{"compound": "the reaction Ru(acac)* + H* → Ru* + Hacac* on Al/Ru-terminated RuAl(110)", "system": "Hacac: acetylacetone (enol), acac: acetylacetonate", "method": "harmonic transition-state theory on optB88-vdW//rev-vdW-DF2", "remark": "the same calculation in rev-vdW-DF2 missed its lab check on barriers; the saddle is only one stage's, and another may be higher; a much lower path may exist; DFT didn't follow the whole path", "log10 of the forward rate constant in s⁻¹ at 200 °C, per site at unit coverages": -8.3, "log10 of the forward rate constant in s⁻¹ at 300 °C, per site at unit coverages": -4.6, "log10 of the forward rate constant in s⁻¹ at 400 °C, per site at unit coverages": -2.0, "300 °C reverse rate constant per site at unit coverages, log10(k/s⁻¹)": 3.6}
{"compound": "reaction Si3H8* + F* → SiH3SiH2SiH2* + HF* on Si-terminated IrSi(011) (axes b < a < c) precovered with 5.1 F per nm²", "system": "periodic surface cell of 1.57 square nanometres", "method": "harmonic transition-state theory on RPBE//rev-vdW-DF2", "remark": "an adsorbed state may be short-lived; it may split as it lands; the surface itself rearranges; the layer rearranges into a higher form than its reference, and a lower one may exist; the barrier may be too high, as the path starts above the reactants' lowest state; only an estimate, as no saddle converged; further bonds break past the saddle", "log10 of the forward rate constant in s⁻¹ at 200 °C, per site at unit coverages": -3.0, "log10 of the forward rate constant in s⁻¹ at 300 °C, per site at unit coverages": -0.4, "log10 of the forward rate constant in s⁻¹ at 400 °C, per site at unit coverages": 1.4}
{"compound": "CH2CHCH2* + O* -> CH2CHCH* + OH* on Pt (111)", "method": "harmonic transition-state theory on r2SCAN+rVV10//rev-vdW-DF2", "remark": "the same calculation in rev-vdW-DF2 missed its lab check on barriers", "log10 of the forward rate constant in s⁻¹ at 200 °C, per site at unit coverages": -2.8, "log10 of the forward rate constant in s⁻¹ at 300 °C, per site at unit coverages": 0.1, "log10 of the forward rate constant in s⁻¹ at 400 °C, per site at unit coverages": 2.1, "300 °C reverse rate constant per site at unit coverages, log10(k/s⁻¹)": 1.2}
{"compound": "the reaction cyclo[C(CH)CHCHCHCH]* → cyclo[C(C)CHCHCHCH]* + H* on Si-terminated HfSi(210) (axes b < c < a)", "method": "harmonic transition-state theory on RPBE//rev-vdW-DF2", "log10 of the forward rate constant in s⁻¹ at 200 °C": 5.2, "log10 of the forward rate constant in s⁻¹ at 300 °C": 6.6, "log10 of the forward rate constant in s⁻¹ at 400 °C": 7.6, "300 °C reverse rate constant per site at unit coverages, log10(k/s⁻¹)": 8.4}
{"compound": "O3* → O2* + O* on acac-precovered Ir(111) (1.9 acac/nm²)", "system": "1.61 nm² cell, acac: acetylacetonate", "method": "harmonic transition-state theory on r2SCAN+rVV10//rev-vdW-DF2", "remark": "the same calculation in rev-vdW-DF2 missed its lab check on clean surfaces' barriers; an adsorbed state may be short-lived; it may split as it lands; no saddle was found on the path", "log10 of the forward rate constant in s⁻¹ at 200 °C": 13.0, "log10 of the forward rate constant in s⁻¹ at 300 °C": 13.1, "log10 of the forward rate constant in s⁻¹ at 400 °C": 13.1}
{"compound": "reaction Ti(N(CH3)2)2Cl* → Ti(N(CH3)2)Cl* + N(CH3)2* on Si/Ti-terminated Ti5Si3(0001)", "method": "harmonic transition-state theory on rev-vdW-DF2", "remark": "this method missed its lab check on barriers; the program warned about an electronic state", "log10 of the forward rate constant in s⁻¹ at 200 °C": 7.5, "log10 of the forward rate constant in s⁻¹ at 300 °C": 8.5, "log10 of the forward rate constant in s⁻¹ at 400 °C": 9.2, "300 °C reverse rate constant per site at unit coverages, log10(k/s⁻¹)": 7.6}
{"compound": "the reaction Ru(acac)3* → Ru(acac)2* + acac* on Ru(10-15) precovered with 5.9 Al per nm²", "system": "1.69 nm² cell, acac: acetylacetonate", "method": "harmonic transition-state theory on optB88-vdW//rev-vdW-DF2", "remark": "the same calculation in rev-vdW-DF2 missed its lab check on clean surfaces' barriers; a lower path, on which other bonds change too, may exist; may be too fast, as any rise to the separated fragments isn't counted", "log10 of the forward rate constant in s⁻¹ at 200 °C": -0.8, "log10 of the forward rate constant in s⁻¹ at 300 °C": 1.8, "log10 of the forward rate constant in s⁻¹ at 400 °C": 3.6, "log10 of the probability of reaction per surface impingement from the gas at 300 °C": 0.0}
{"compound": "WOF(ads) → WF(ads) + O(ads) on tetragonal WSi2(112) (Si termination, O precoverage 9.6 nm⁻²)", "system": "periodic surface cell of 1.24 square nanometres", "method": "harmonic transition-state theory on r2SCAN+rVV10//rev-vdW-DF2", "remark": "the same calculation in rev-vdW-DF2 missed its lab check on clean surfaces' barriers; the surface itself rearranges; the layer rearranges into a higher form than its reference, and a lower one may exist; the layer has a lower arrangement that the search missed; the barrier may be too high, as the path starts above the reactants' lowest state; the saddle has no imaginary mode on a rigid slab; the search may have missed a lower arrangement of the layer; may include a further rebuilding of the surface; the barrier may be too low, as DFT didn't follow the whole path", "log10 of the forward rate constant in s⁻¹ at 200 °C": -9.8, "log10 of the forward rate constant in s⁻¹ at 300 °C": -5.8, "log10 of the forward rate constant in s⁻¹ at 400 °C": -3.1}
{"compound": "RhCl3* → RhCl2* + Cl* on Si-terminated RhSi(011) (MnP type, b < a < c) with 8.2 I nm⁻² preadsorbed", "system": "periodic surface cell of 1.58 square nanometres", "method": "harmonic transition-state theory on rev-vdW-DF2", "remark": "this method missed its lab check on clean surfaces' barriers; the layer rearranges into a higher form than its reference, and a lower one may exist; the saddle has no imaginary mode on a rigid slab; may be too fast, as any rise to the separated fragments isn't counted", "log10 of the forward rate constant in s⁻¹ at 200 °C": 5.8, "log10 of the forward rate constant in s⁻¹ at 300 °C": 7.1, "log10 of the forward rate constant in s⁻¹ at 400 °C": 7.9}
{"compound": "the reaction CH3NC(CH3)NCH2* → CH3CNCH3* + CH2N* on Al-terminated Ni2Al3(10-11)", "method": "harmonic transition-state theory on optB88-vdW//rev-vdW-DF2", "remark": "the same calculation in rev-vdW-DF2 missed its lab check on barriers; a much lower path may exist", "log10 of the forward rate constant in s⁻¹ at 200 °C": -0.1, "log10 of the forward rate constant in s⁻¹ at 300 °C": 2.1, "log10 of the forward rate constant in s⁻¹ at 400 °C": 3.7, "300 °C reverse rate constant per site at unit coverages, log10(k/s⁻¹)": -1.5, "log10 of the probability of reaction per surface impingement from the gas at 300 °C": 0.0}
{"compound": "NiSi(010) surface step SiHF(ad) → SiH(ad) + F(ad) (Ni/Si-terminated, cell edges b < a < c)", "method": "harmonic transition-state theory on r2SCAN+rVV10//rev-vdW-DF2", "remark": "the same calculation in rev-vdW-DF2 missed its lab check on barriers; the barrier may be far too high, as the top wasn't joined to the reactant; no saddle, as the path falls straight to the products", "log10 of the forward rate constant in s⁻¹ at 200 °C": 7.2, "log10 of the forward rate constant in s⁻¹ at 300 °C": 8.2, "log10 of the forward rate constant in s⁻¹ at 400 °C": 8.8, "300 °C reverse rate constant per site at unit coverages, log10(k/s⁻¹)": 6.5}
{"compound": "CHCCH(O)CHCCH* → CHCCHCH(O)CC* + H* on Rh(100)", "method": "harmonic transition-state theory on RPBE//rev-vdW-DF2", "log10 of the forward rate constant in s⁻¹ at 200 °C": 4.4, "log10 of the forward rate constant in s⁻¹ at 300 °C": 6.0, "log10 of the forward rate constant in s⁻¹ at 400 °C": 7.1, "300 °C reverse rate constant per site at unit coverages, log10(k/s⁻¹)": 7.1}
{"compound": "reaction Hf(CH3O)(MeCp)* → Hf(MeCp)* + CH3O* on Hf/N-terminated HfN(100)", "method": "harmonic transition-state theory on optB88-vdW//rev-vdW-DF2", "remark": "the same calculation in rev-vdW-DF2 missed its lab check on barriers", "log10 of the forward rate constant in s⁻¹ at 200 °C": -4.8, "log10 of the forward rate constant in s⁻¹ at 300 °C": -1.7, "log10 of the forward rate constant in s⁻¹ at 400 °C": 0.4, "300 °C reverse rate constant per site at unit coverages, log10(k/s⁻¹)": 6.1}
{"compound": "surface reaction CH3C(CH)N* → CH2C(CH)N* + H* over θ-CuAl2(101) (Al/Cu termination)", "method": "harmonic transition-state theory on rev-vdW-DF2", "remark": "this method missed its lab check on barriers; the surface itself rearranges", "log10 of the forward rate constant in s⁻¹ at 200 °C": 0.5, "log10 of the forward rate constant in s⁻¹ at 300 °C": 2.6, "log10 of the forward rate constant in s⁻¹ at 400 °C": 4.1, "300 °C reverse rate constant per site at unit coverages, log10(k/s⁻¹)": 5.2}
{"compound": "reaction MoCp(CO)2(NO)* + O* → Mo(CO)2(NO)* + cyclo[CH(O)CHCHCHCH]* on Mo(110) precovered with 4.6 O per nm²", "system": "periodic surface cell of 1.75 square nanometres", "method": "harmonic transition-state theory on r2SCAN+rVV10//rev-vdW-DF2", "remark": "the same calculation in rev-vdW-DF2 missed its lab check on clean surfaces' barriers; only an estimate, as no saddle converged; may be too fast, as any rise to the separated fragments isn't counted; further bonds break past the saddle", "log10 of the forward rate constant in s⁻¹ at 200 °C, per site at unit coverages": -36.4, "log10 of the forward rate constant in s⁻¹ at 300 °C, per site at unit coverages": -27.5, "log10 of the forward rate constant in s⁻¹ at 400 °C, per site at unit coverages": -21.3}
{"compound": "reaction Pt(CH3)2(CO)2* → Pt(CH2)(CH3)(CO)2* + H* on Si-terminated PtSi(011) (axes b < a < c) precovered with 3.8 CH3 per nm²", "system": "periodic surface cell of 1.58 square nanometres", "method": "harmonic transition-state theory on r2SCAN+rVV10//rev-vdW-DF2", "remark": "the same calculation in rev-vdW-DF2 missed its lab check on clean surfaces' barriers; may be too fast, as any rise to the separated fragments isn't counted", "log10 of the forward rate constant in s⁻¹ at 200 °C": 0.0, "log10 of the forward rate constant in s⁻¹ at 300 °C": 2.2, "log10 of the forward rate constant in s⁻¹ at 400 °C": 3.8, "log₁₀ of the reaction probability per gas-surface collision at 300 °C, without blocking by the layer": -3.0}
{"compound": "splitting of surface-bound Mo(NH3)P(PF3)4 into surface-bound Mo(NH3)(PF3)4 and one phosphorus adatom on the (001) face of beta-Mo2N terminated by molybdenum and nitrogen", "method": "harmonic transition-state theory on rev-vdW-DF2", "remark": "this method missed its lab check on barriers", "log10 of the forward rate constant in s⁻¹ at 200 °C": 4.0, "log10 of the forward rate constant in s⁻¹ at 300 °C": 5.5, "log10 of the forward rate constant in s⁻¹ at 400 °C": 6.6, "300 °C reverse rate constant per site at unit coverages, log10(k/s⁻¹)": 4.2}
{"compound": "elementary step cyclo[CH(SiI)CHCHCHCH]* → cyclo[CH(Si)CHCHCHCH]* + I* on the Co/Si-terminated CoSi2(110) surface", "method": "harmonic transition-state theory on RPBE//rev-vdW-DF2", "log10 of the forward rate constant in s⁻¹ at 200 °C": 13.0, "log10 of the forward rate constant in s⁻¹ at 300 °C": 13.1, "log10 of the forward rate constant in s⁻¹ at 400 °C": 13.1, "300 °C reverse rate constant per site at unit coverages, log10(k/s⁻¹)": 5.1}
{"compound": "the reaction CH2CC* → CH2* + C2* on Al-terminated NiAl(100)", "method": "harmonic transition-state theory on rev-vdW-DF2", "remark": "this method missed its lab check on barriers", "log10 of the forward rate constant in s⁻¹ at 200 °C": -4.0, "log10 of the forward rate constant in s⁻¹ at 300 °C": -0.9, "log10 of the forward rate constant in s⁻¹ at 400 °C": 1.2, "300 °C reverse rate constant per site at unit coverages, log10(k/s⁻¹)": -0.8}
{"compound": "AlH(CH3)Cl* → AlH(CH3)* + Cl* step on the (001) face of Al/Cu-terminated η2-CuAl, indexed with b < c < a", "method": "harmonic transition-state theory on optB88-vdW//rev-vdW-DF2", "remark": "the same calculation in rev-vdW-DF2 missed its lab check on barriers", "log10 of the forward rate constant in s⁻¹ at 200 °C": 8.8, "log10 of the forward rate constant in s⁻¹ at 300 °C": 9.5, "log10 of the forward rate constant in s⁻¹ at 400 °C": 10.1, "300 °C reverse rate constant per site at unit coverages, log10(k/s⁻¹)": 8.6, "log10 of the probability of reaction per surface impingement from the gas at 300 °C": 0.0}
{"compound": "dissociation of adsorbed N(CH3)2 into adsorbed CH3NCH2 and H on the C-covered, Al-terminated Al3Ti(110) surface (11.4 C nm⁻²)", "system": "periodic surface cell of 1.4 square nanometres", "method": "harmonic transition-state theory on r2SCAN+rVV10//rev-vdW-DF2", "remark": "the same calculation in rev-vdW-DF2 missed its lab check on clean surfaces' barriers; the surface itself rearranges; an adsorbed state may be short-lived; the barrier may be too high, as the path starts above the reactants' lowest state; may include a further rebuilding of the surface", "log10 of the forward rate constant in s⁻¹ at 200 °C": 0.6, "log10 of the forward rate constant in s⁻¹ at 300 °C": 2.9, "log10 of the forward rate constant in s⁻¹ at 400 °C": 4.5}
{"compound": "the reaction Rh(CH2CHCH2)(CO)2* → Rh(CH2CHCH)(CO)2* + H* on Al/Rh-terminated RhAl(110) precovered with 5.9 CH3 per nm²", "system": "1.01 nm² cell", "method": "harmonic transition-state theory on rev-vdW-DF2", "remark": "this method missed its lab check on clean surfaces' barriers; the barrier may be too high, as the path starts above the reactants' lowest state; the layer rearranges into a higher form than its reference, and a lower one may exist; may be too fast, as any rise to the separated fragments isn't counted", "log10 of the forward rate constant in s⁻¹ at 200 °C": -4.8, "log10 of the forward rate constant in s⁻¹ at 300 °C": -1.6, "log10 of the forward rate constant in s⁻¹ at 400 °C": 0.6, "log₁₀ of the reaction probability per gas-surface collision at 300 °C, without blocking by the layer": -3.1}
{"compound": "the reaction cyclo[CH2CH2CHCHCH]* → CpH* + H* on Si-terminated ZrSi2(021) (axes c < a < b)", "method": "harmonic transition-state theory on optB88-vdW//rev-vdW-DF2", "remark": "the same calculation in rev-vdW-DF2 missed its lab check on barriers", "log10 of the forward rate constant in s⁻¹ at 200 °C": 2.3, "log10 of the forward rate constant in s⁻¹ at 300 °C": 4.2, "log10 of the forward rate constant in s⁻¹ at 400 °C": 5.5, "300 °C reverse rate constant per site at unit coverages, log10(k/s⁻¹)": 2.8}
{"compound": "reaction SiH3CH3* → CH3* + SiH3* on Si-terminated NbSi2(10-12) precovered with 3.9 N(CH3)2 per nm²", "system": "periodic surface cell of 1.53 square nanometres", "method": "harmonic transition-state theory on rev-vdW-DF2", "remark": "this method missed its lab check on clean surfaces' barriers; an adsorbed state may be short-lived; the surface itself rearranges; the layer rearranges into a higher form than its reference, and a lower one may exist", "log10 of the forward rate constant in s⁻¹ at 200 °C": -11.1, "log10 of the forward rate constant in s⁻¹ at 300 °C": -7.5, "log10 of the forward rate constant in s⁻¹ at 400 °C": -4.9}